With HSE, we obtain for P at the Si position neighboring an interstitial O atom in 4H-silicon carbide (4H polytype, charge 0, spin 1/2, on the hexagonal site of Si, about Cs symmetry, nucleus: C with 1 P at 1.81 Å and 3 Si at 1.90 Å, 1.81 Å from the atom with the most spin, mean of 2 alike) (remark: this charge is never the stable one) an A$_{iso}$(¹³C) of 56.7 MHz, an axial component b of the carbon-13 hyperfine tensor (A∥ = a + 2b) of 3.33 MHz, a spin-up minus spin-down electron count in the atom's Voronoi cell of 0.055 electrons, a PAW-sphere s spin population of the atom of 0.007 electrons and an integrated p spin density inside the atomic PAW sphere of 0.014 electrons.